reaction Ti(CH3)2Cp2* → Ti(cyclo[CCHCHCHCH])(CH3)2(Cp)* + H* on Si-terminated C54-TiSi2(111) precovered with 7.7 CH3 per nm², 1.82 nm² cell by r2SCAN+rVV10//rev-vdW-DF2 (remark: the same calculation in rev-vdW-DF2 missed its lab check on clean surfaces' barriers; the surface itself rearranges) => energy barrier for the surface reaction from the adsorbed initial state 2.69 eV, transition-state energy referenced to the vapor-phase reactant 2.06 eV
the reaction SiCl2SiCl3* → SiCl3* + SiCl2* on Ni/Si-terminated NiSi(010) (axes b < a < c) by harmonic transition-state theory on RPBE//rev-vdW-DF2 (remark: the saddle has no imaginary mode on a rigid slab) => log10(kf/s⁻¹) at 200 °C 7.6, log10(kf/s⁻¹) at 300 °C 8.5, log10(kf/s⁻¹) at 400 °C 9.1, log10(k_rev/s⁻¹) at 300 °C, per site at unit coverages -0.9
the aqueous cleavage of the Ga-O bond of Ga(OH)2(H2O)-OZn(OH)(H2O)2 (a cluster model of an oxide of In, Ga, Zn or Sn, such as IGZO or ITO) by acid hydrolysis with H3O⁺, 3 further explicit waters, etchant at 1 mol/L, hydrolysis by ωB97M-V/C-PCM//B3LYP-D4 (remark: this method missed its lab check; the change with temperature is unreliable; the metal has fewer neighbors than in many solids, so may react far more easily than its film; the metal may hold too few waters; ωB97M-V's barriers on metals are below measured ones; forms with a further bridge, which can be much lower, were left out) => log10 of the per-bond transition state theory rate in s⁻¹ at 80 °C in 1 M etchant 4.1, log10 of the per-bond transition state theory rate in s⁻¹ at 160 °C in 1 M etchant 5.7
molybdenum (Mo) in #229, Al-Cl complex formed by replacing two Mo atoms with one Al and one Cl, 108-site supercell, 2.85 Å apart, on lattice sites 3.15 Å apart, sharing 4 host neighbours by PBEsol on rescaled r2SCAN geometries (remark: the same calculation in r2SCAN missed its lab check on indium's pairs in Cu and Ag; may not be converged with the k-mesh) => binding energy (positive for attraction) -0.015 eV
AlN(10-10) surface with each top-layer Al capped by one OH and each top-layer N by one H, band of the N-H stretch of weakly hydrogen-bonded NH bonded to three Al (2 modes per cell) at the reacting site before the step O-H* + MoO2Cl2 → O-MoO2Cl* + HCl, 0.9 nm² cell by rev-vdW-DF2 (remark: not checked against measurements) => infrared intensity per cell for polarization perpendicular to the surface 34 km/mol
W(C2H5)Cl4* + H* → WCl4* + C2H6* step on the (110) surface of W by rev-vdW-DF2 (remark: this method puts whole depositions too far uphill) => reaction energy with each species adsorbed separately 0.16 eV
C in Fd-3m, Ge on C's site next to N on C's site, charge 0, spin 1/2, about Cs symmetry, nucleus: C with 4 C at 1.53 to 1.55 Å, 2.34 Å from the atom with the most spin, mean of 2 alike by HSE06 => isotropic HFCC for ¹³C 40.8 MHz, dipolar part of the ¹³C hyperfine interaction, (A∥ − A_iso)/2 3.38 MHz, net spin within the atom's Voronoi cell 0.032 electrons, s contribution to the site's PAW-sphere spin magnetisation 0.006 electrons, p-orbital spin population in the atom's PAW sphere 0.015 electrons
lead zirconium oxide (PbZrO3) in #55, interstitial silver atom by r2SCAN with HSE06 band edges (remark: a lower state may be missing; the carriers may be the host's own; such peaks were too low in GaN) => luminescence peak if a centre of charge -1 captures a hole radiatively 2.25 eV